tetragonal InNb3 [P4/mmm, No. 123] by r2SCAN => states at the Fermi level per eV per atom of its element (Nb 4d) 0.63, states at the Fermi level per eV per atom of its element (In 5s) 0.011, states at the Fermi level per eV per atom of its element (In 5p) 0.22
Ti3Rh4Si [Pmma] by r2SCAN => states at the Fermi level per eV per atom of its element (Ti 3d) 1.08, states at the Fermi level per eV per atom of its element (Rh 4d) 0.41, states at the Fermi level per eV per atom of its element (Si 3p) 0.20